Simulation summary

1H-MoS2 monolayer, free-standing, with one top-side S point vacancy and one Al atom, activated state for permeation through the membrane; r²SCAN+rVV10; vertical displacement from the sheet midplane, upward positive 0.16 Å; Bader effective charge of Al, positive for electron loss 2.19 e; μ_Al (Hirshfeld) 0.01 μB; total spin magnetic moment 1 μB; nearest-neighbor Al–S distance 2.18 Å; nearest-neighbor Al–Mo distance 2.38 Å
1H-TaS2 monolayer, free-standing, with one top-side S point vacancy and one Sr atom, activated state for permeation through the membrane; rev-vdW-DF2; vertical displacement from the sheet midplane, upward positive 0.24 Å; Bader effective charge of Sr, positive for electron loss 1.35 e; μ_Sr (Hirshfeld) 0.00 μB; total spin magnetic moment 0 μB; nearest-neighbor Sr–S distance 2.70 Å; nearest-neighbor Sr–Ta distance 3.20 Å
single Ag atom on a free-standing 1H-MoS2 sheet one layer thick, with one S vacancy on its upper face, stretched 4% biaxially, in its adsorbed configuration, reached from the upper face; r²SCAN+rVV10 (remark: this method missed its lab check); vertical displacement from the sheet midplane, upward positive 1.94 Å
single Y atom on freestanding 1T-PtSe2 monolayer with one Se vacancy in the top Se layer, activated state for permeation through the membrane; r²SCAN+rVV10; vertical displacement from the sheet midplane, upward positive -2.23 Å; Bader effective charge of Y, positive for electron loss 1.85 e; μ_Y (Hirshfeld) 0.00 μB; total spin magnetic moment 1 μB; nearest-neighbor Y–Se distance 2.59 Å; nearest-neighbor Y–Pt distance 2.61 Å
single K atom on freestanding 1T-HfS2 monolayer with one S vacancy in the top S layer, adatom binding site reached from the lower side; r²SCAN+rVV10 (remark: this method missed its lab check); vertical displacement from the sheet midplane, upward positive -3.66 Å
one Mo atom on free-standing monolayer 1T-SnS2 with one S vacancy in the upper face, at the transition state for passing through; r²SCAN+rVV10 (remark: the highest hop lies on one face, not in the crossing); vertical displacement from the sheet midplane, upward positive 1.78 Å; Bader effective charge of Mo, positive for electron loss 0.84 e; μ_Mo (Hirshfeld) 2.45 μB; total spin magnetic moment 2 μB; nearest-neighbor Mo–S distance 2.33 Å; nearest-neighbor Mo–Sn distance 2.72 Å
one W atom on free-standing monolayer 1H-MoTe2 with one Te vacancy in the upper face, where it lands from below; r²SCAN+rVV10 (remark: this method missed its lab check); vertical displacement from the sheet midplane, upward positive -3.31 Å
one nickel atom on free-standing monolayer 1H-TaS2 with oxygen in place of one sulfur of the upper face, activated state for permeation through the membrane; rev-vdW-DF2; vertical displacement from the sheet midplane, upward positive 0.41 Å; Bader effective charge of Ni, positive for electron loss 0.05 e; μ_Ni (Hirshfeld) 0.00 μB; total spin magnetic moment 0 μB; nearest-neighbor Ni–S distance 2.16 Å; nearest-neighbor Ni–Ta distance 2.48 Å
one Cu atom on free-standing monolayer 1H-MoTe2 with O in place of one Te of the upper face, at the transition state for passing through; r²SCAN+rVV10; vertical displacement from the sheet midplane, upward positive 0.16 Å; Bader effective charge of Cu, positive for electron loss -0.07 e; μ_Cu (Hirshfeld) 0.10 μB; total spin magnetic moment 1 μB; nearest-neighbor Cu–Mo distance 2.36 Å; nearest-neighbor Cu–Te distance 2.54 Å
single Bi atom on free-standing ML 1H-WSe2 with an in-plane Se divacancy, both vacancies in the top face at adjacent sites, activated state for permeation through the membrane; r²SCAN+rVV10; vertical displacement from the sheet midplane, upward positive -1.57 Å; Bader effective charge of Bi, positive for electron loss 0.55 e; μ_Bi (Hirshfeld) 0.12 μB; total spin magnetic moment 1 μB; nearest-neighbor Bi–Se distance 2.58 Å; nearest-neighbor Bi–W distance 2.69 Å
one Cd atom on free-standing monolayer h-BN with a single N vacancy, at the transition state for passing through; r²SCAN+rVV10; vertical displacement from the sheet midplane, upward positive -0.47 Å; Bader effective charge of Cd, positive for electron loss 0.49 e; μ_Cd (Hirshfeld) 0.14 μB; total spin magnetic moment 1 μB; nearest-neighbor Cd–N distance 2.04 Å; nearest-neighbor Cd–B distance 2.10 Å
Zn adatom on freestanding h-BN (monolayer) with a Stone-Wales bond-rotation defect, in its adsorbed configuration, reached from the upper face; r²SCAN+rVV10 (remark: this method missed its lab check; the atom heals the defect); vertical displacement from the sheet midplane, upward positive 3.24 Å
Cs single atom + 21.8° 5/7 tilt GB (B-B bonds) in free-standing h-BN monolayer, adatom binding site reached from the lower side; r²SCAN+rVV10 (remark: this method missed its lab check); vertical displacement from the sheet midplane, upward positive -2.71 Å
one chromium atom on free-standing monolayer 1H-WS2 with oxygen in place of one sulfur of the upper face, adatom binding site reached from the lower side; r²SCAN+rVV10 (remark: this method missed its lab check); vertical displacement from the sheet midplane, upward positive -3.24 Å
single Mo atom on freestanding 1T-ZrS2 monolayer with one S vacancy in the top S layer, adatom binding site reached from the lower side; r²SCAN+rVV10 (remark: this method missed its lab check); vertical displacement from the sheet midplane, upward positive -1.92 Å
one Pd atom on free-standing monolayer h-BN with a single N vacancy, where it lands from below; r²SCAN+rVV10 (remark: this method missed its lab check); vertical displacement from the sheet midplane, upward positive -1.53 Å